{"compound": "hydrogen interstitial defect in a-In-Sn-O, In/Sn = 5/1", "system": "mean over samples", "method": "DFT-r2SCAN", "remark": "a learned potential made the glass; the activation energy is too high, to judge by measurements on In-Ga-Zn oxides", "long-range diffusion barrier relative to the most stable site, q = +1 [eV]": 1.36}
{"compound": "O-vacancy defect in a-In-Ga-Zn-O of metal composition In:Ga:Zn = 4:1:1 (atomic)", "system": "174-atom sample no. 3", "method": "DFT-HSE06", "remark": "a learned potential made the glass; not checked against measurements", "long-range diffusion barrier relative to the most stable site, q = +2 [eV]": 1.14}
{"compound": "hydrogen interstitial defect in a-In-Hf-O, In/Hf = 5/1", "system": "155-atom sample no. 5", "method": "DFT-r2SCAN", "remark": "a learned potential made the glass; the activation energy is too high, to judge by measurements on In-Ga-Zn oxides", "long-range diffusion barrier relative to the most stable site, q = +1 [eV]": 1.09}
{"compound": "H_i defect in amorphous In-Ga-Zn oxide, cation ratio In:Ga:Zn = 5:1:3", "system": "168-atom sample no. 1", "method": "HISS", "remark": "a learned potential made the glass; the activation energy is too high, to judge by measurements", "long-range diffusion barrier relative to the most stable site, q = +1 [eV]": 1.23}